DFT results

Crystal; Symmetry; Theory; Density [g/cm³]; Cohesive energy [eV/atom]; States at Fermi level [per eV per atom]
Zr3Co8Cu; R3m; r2SCAN meta-GGA; 8.35; 5.06; 0.94